Simulation summary

MnIr3Al2 (P-3m1) / DFT (PBEsol) / orbital magnetic moment of the most magnetic element 0.077 Bohr magnetons / ν (Hill average) 0.292 / speed of sound (longitudinal, polycrystalline) 5.393 km/s / transverse wave speed cT in a polycrystalline solid 2.922 km/s / Debye characteristic temperature from elastic data 408.5 K
NiMn2Si (I4/mmm) / DFT-LDA / orbital magnetic moment of the most magnetic element 0.011 Bohr magnetons / ν (Hill average) 0.325 / speed of sound (longitudinal, polycrystalline) 7.057 km/s / transverse wave speed cT in a polycrystalline solid 3.591 km/s / Debye characteristic temperature from elastic data 546.4 K